DFT results

A (11-20)-oriented surface of AlGaIn2O6 (R-3) (slab thickness = 10.5 Å) was studied in DFT (PBEsol), where its average nearest-neighbor distance equals 1.931 Å, its film thickness (nucleus to nucleus) equals 9.806 Å and its minimum distance between any two atoms equals 1.808 Å.
Within DFT (PBEsol), a (110)-oriented surface of NiPtFe2 (Pmmm) (slab thickness = 8.5 Å) is found to have an average nearest-neighbor distance of 2.474 Å, a film thickness (nucleus to nucleus) of 6.389 Å and a minimum distance between any two atoms of 2.426 Å.
A freestanding sheet of CuSnO2 (P4mm) (2 layers thick) was studied in PBE+D3(BJ), where its average nearest-neighbor distance equals 2.025 Å and its thickness excluding van der Waals radii equals 5.924 Å.
A (100)-oriented surface of ZrCo2Si2 (I4/mmm) (slab thickness = 3.7 Å) was studied in DFT (PBEsol), where its average nearest-neighbor distance equals 2.309 Å, its film thickness (nucleus to nucleus) equals 2.461 Å and its minimum distance between any two atoms equals 2.214 Å.
A (100)-oriented surface of NiTiGe2 (Pmn2_1) (slab thickness = 7.7 Å) was studied in DFT (PBEsol), where its average nearest-neighbor distance equals 2.453 Å, its film thickness (nucleus to nucleus) equals 6.172 Å and its minimum distance between any two atoms equals 2.342 Å.
Within PBE+D3(BJ), a freestanding sheet of ordered In0.5Ga0.5O (P3m1) (3 layers thick) is found to have an average nearest-neighbor distance of 1.984 Å, a thickness excluding van der Waals radii of 18.42 Å and a mean interlayer d-spacing of 7.283 Å.
A (11-20)-oriented surface of Al4InP3As2 (R3m) (slab thickness = 6.0 Å) was studied in DFT (PBE), where its average nearest-neighbor distance equals 2.395 Å, its film thickness (nucleus to nucleus) equals 4.700 Å and its minimum distance between any two atoms equals 2.329 Å.
A (100)-oriented surface of ordered Mg0.5Zn0.5O (Cmmm) (slab thickness = 15.5 Å) was studied in DFT (PBEsol), where its average nearest-neighbor distance equals 1.922 Å, its film thickness (nucleus to nucleus) equals 14.54 Å and its minimum distance between any two atoms equals 1.885 Å.
Within r2SCAN+D3(BJ), a freestanding sheet of TiOBr (Pmmn) (2 layers thick) is found to have an average nearest-neighbor distance of 2.210 Å, a thickness excluding van der Waals radii of 13.08 Å and a mean interlayer d-spacing of 7.934 Å.
Within DFT (PBEsol), a (110)-oriented surface of CrB4 (Immm) (slab thickness = 7.3 Å) (remark: doubtful) is found to have an average nearest-neighbor distance of 1.769 Å, a film thickness (nucleus to nucleus) of 5.554 Å and a minimum distance between any two atoms of 1.641 Å.
A (001)-oriented surface of EuS (Fm-3m) (slab thickness = 11.4 Å) was studied in DFT (PBEsol), where its average nearest-neighbor distance equals 2.820 Å, its film thickness (nucleus to nucleus) equals 8.664 Å and its minimum distance between any two atoms equals 2.783 Å.
A freestanding sheet of Zn3Si2GeCl18 was studied in DFT (PBE), where its average nearest-neighbor distance equals 2.297 Å, its thickness excluding van der Waals radii equals 2.730 Å, its lattice parameter a equals 10.63 Å, its average distance from Ge to its 6 nearest neighbors equals 2.335 Å and its average distance from Si to its 6 nearest neighbors equals 2.240 Å.
A (001)-oriented surface of CrB-type SrSi (slab thickness = 16.2 Å) was studied in DFT (PBE), where its average nearest-neighbor distance equals 2.842 Å, its film thickness (nucleus to nucleus) equals 14.76 Å and its minimum distance between any two atoms equals 2.409 Å.
A (10-10) film of Ta2NbP3 (about 10 Å thick ({11-20} on the underlying hexagonal axes), with Zr for the outermost Ta) was studied in DFT (PBEsol), where its average nearest-neighbor distance equals 2.527 Å, its thickness excluding van der Waals radii equals 8.430 Å and its substituent–host nearest-neighbor distance in the film equals 2.552 Å.
A (11-20)-oriented surface of VNb3N4 (P-6m2) (slab thickness = 7.3 Å) was studied in DFT (PBE), where its average nearest-neighbor distance equals 2.084 Å, its film thickness (nucleus to nucleus) equals 5.756 Å and its minimum distance between any two atoms equals 1.915 Å.
A (100)-oriented surface of PtIrGeSi (Pmn2_1) (slab thickness = 5.4 Å) was studied in DFT (PBEsol), where its average nearest-neighbor distance equals 2.384 Å, its film thickness (nucleus to nucleus) equals 3.836 Å and its minimum distance between any two atoms equals 2.310 Å.
The (0001) surface of HfTi3 (P63/mmc) (9.3 Å film) was studied in r2SCAN meta-GGA, where its average nearest-neighbor distance equals 2.788 Å, its film thickness (nucleus to nucleus) equals 6.947 Å and its minimum distance between any two atoms equals 2.767 Å.
Within DFT (PBEsol), a (110) film of MgRh (about 11 Å thick, with Ni for the outermost Rh) is found to have an average nearest-neighbor distance of 2.574 Å, a thickness excluding van der Waals radii of 8.903 Å and a substituent–host nearest-neighbor distance in the film of 2.498 Å.
Within DFT (PBEsol), the (110) surface of Ru2HgSi (P4/mmm) (8.3 Å film) is found to have an average nearest-neighbor distance of 2.531 Å, a film thickness (nucleus to nucleus) of 6.763 Å and a minimum distance between any two atoms of 2.405 Å.
Within DFT (PBEsol), a (010)-oriented film of ZrSiN2F2 (slab thickness of about 7 Å, indexed in the ordered cell, F atoms nearest the surface replaced with Br) is found to have an average nearest-neighbor distance of 1.817 Å, a thickness excluding van der Waals radii of 8.739 Å and a substituent–host nearest-neighbor distance in the film of 2.408 Å.
Within DFT (PBE), a (001)-oriented surface of NiS2 (Pnma) (slab thickness = 5.5 Å) is found to have an average nearest-neighbor distance of 2.164 Å, a film thickness (nucleus to nucleus) of 4.751 Å and a minimum distance between any two atoms of 2.102 Å.
Within DFT (PBE), a (100)-oriented surface of ordered Al0.5Ga0.5As (P-4m2) (slab thickness = 18.3 Å) is found to have an average nearest-neighbor distance of 2.478 Å, a film thickness (nucleus to nucleus) of 16.77 Å and a minimum distance between any two atoms of 2.446 Å.
Within rev-vdW-DF2, a freestanding sheet of CdCl2-type CoCl2 (R-3m) (2 layers thick) is found to have an average nearest-neighbor distance of 2.415 Å, a thickness excluding van der Waals radii of 8.457 Å and a mean interlayer d-spacing of 5.766 Å.
A (11-20)-oriented surface of GaBP2 (P3m1) (slab thickness = 5.2 Å) was studied in DFT (PBEsol), where its average nearest-neighbor distance equals 2.026 Å, its film thickness (nucleus to nucleus) equals 4.055 Å and its minimum distance between any two atoms equals 1.894 Å.